According to rev-vdW-DF2, atomic B on the Al/Sc-terminated Al3Sc(111) surface (1.1 B atoms/nm², most stable site) has a maximum displacement of the host atoms of 0.40 Å and an elastic energy of the host crystal of 0.63 eV.

At the rev-vdW-DF2 level, P absorbed interstitially just under the Si-terminated (112) surface of MoSi2 (tetragonal) (1.2 P atoms/nm², most stable site 2.15 to 4.3 Å deep) (remark: metastable, as a structure with a displaced host atom lies over 1 eV lower) shows a maximum displacement of the host atoms of 1.18 Å and an elastic energy of the host crystal of 4.93 eV.

At the rev-vdW-DF2 level, subsurface interstitial N under the Si-terminated MnP-type RhSi(011) surface (axes b < a < c, 1.3 N atoms/nm², most stable site 2.15 to 4.3 Å deep) (remark: a whole plane shifted sideways, so it may depend on the slab's size) shows a maximum displacement of the host atoms of 0.67 Å and an elastic energy of the host crystal of 1.66 eV.

At the rev-vdW-DF2 level, the transition state for diffusion of P into the Al-terminated Al3Ta(110) surface (1.4 P atoms/nm², between its most stable site on the surface and that 2.15 to 5 Å deep) (remark: the saddle leads to a state with a displaced host atom) shows a maximum displacement of the host atoms of 1.55 Å and an elastic energy of the host crystal of 4.34 eV.

At the rev-vdW-DF2 level, subsurface interstitial O under the Rh(111) surface (the most weakly bound atom of an adsorbed layer of 10.6 O atoms/nm² (6 per cell), with the others left on the surface, most stable site up to 2.15 Å deep) shows a largest shift in a host atom's position caused by all oxygen atoms in the cell of 0.72 Å and an E_strain of the host lattice (whole cell, due to all O atoms) of 2.59 eV.

At the rev-vdW-DF2 level, subsurface interstitial C under the Ru(0001) surface (1.7 C atoms/nm², most stable site 2.15 to 4.3 Å deep) shows a maximum displacement of the host atoms of 0.14 Å and an elastic energy of the host crystal of 0.81 eV.

At the rev-vdW-DF2 level, atomic F on the Si-terminated C54-TiSi2(111) surface (axes a < b < c, the most weakly bound atom of an adsorbed layer of 4.4 F atoms/nm² (3 per cell), with the others left on the surface, most stable site) (remark: the clean surface is partly reconstructed; metastable, as a structure with another adatom moved lies lower) shows a largest shift in a host atom's position caused by all fluorine atoms in the cell of 0.31 Å and an E_strain of the host lattice (whole cell, due to all F atoms) of 0.47 eV.

At the rev-vdW-DF2 level, the transition state for diffusion of H into the Si-terminated tetragonal WSi2(112) surface (1.2 H atoms/nm², between its most stable site up to 2.15 Å deep and that 2.15 to 4.3 Å deep) shows a maximum displacement of the host atoms of 0.22 Å and an elastic energy of the host crystal of 0.34 eV.

At the rev-vdW-DF2 level, F/Pt(111) (the most weakly bound atom of an adsorbed layer of 10.6 F atoms/nm² (5 per cell), with the others left on the surface, most stable site) shows a largest shift in a host atom's position caused by all fluorine atoms in the cell of 0.09 Å and an E_strain of the host lattice (whole cell, due to all F atoms) of 0.20 eV.

According to rev-vdW-DF2, an interstitial H atom beneath the Al3Ti(110) surface with Al termination (1.4 H atoms/nm², most stable site 2.15 to 4.3 Å deep) has a maximum displacement of the host atoms of 0.11 Å and an elastic energy of the host crystal of 0.11 eV.

According to rev-vdW-DF2, interstitial H in the Cu(111) subsurface (the most weakly bound atom of an adsorbed layer of 9.9 H atoms/nm² (5 per cell), with the others left on the surface, most stable site 2.15 to 4.3 Å deep) has a largest shift in a host atom's position caused by all hydrogen atoms in the cell of 0.16 Å and an E_strain of the host lattice (whole cell, due to all H atoms) of 0.22 eV.

According to rev-vdW-DF2, Ir(111) with O at the transition state for inward diffusion (1.7 O atoms/nm², between its most stable site on the surface and that up to 2.15 Å deep) has a maximum displacement of the host atoms of 0.42 Å and an elastic energy of the host crystal of 2.27 eV.

According to rev-vdW-DF2, the saddle point for B migration into the Co/Si-terminated (100) surface of CoSi (1.3 B atoms/nm², between its most stable site on the surface and that up to 2.15 Å deep) has a maximum displacement of the host atoms of 0.96 Å and an elastic energy of the host crystal of 1.91 eV.

At the rev-vdW-DF2 level, subsurface N interstitial at the Al-terminated θ-CuAl2(001) surface (1.4 N atoms/nm², most stable site up to 2.15 Å deep) shows a maximum displacement of the host atoms of 0.23 Å and an elastic energy of the host crystal of 0.34 eV.

According to rev-vdW-DF2, interstitial oxygen just below the Ni/Si-terminated (111) surface of NiSi (axes b < a < c, 1.3 O atoms/nm², most stable site up to 2.15 Å deep) (remark: a host atom moved far off its site; metastable, as a structure with a displaced host atom lies over 1 eV lower) has a maximum displacement of the host atoms of 1.24 Å and an elastic energy of the host crystal of 2.40 eV.

According to rev-vdW-DF2, C/Nb(110) (1.6 C atoms/nm², most stable site) has a maximum displacement of the host atoms of 0.40 Å and an elastic energy of the host crystal of 0.70 eV.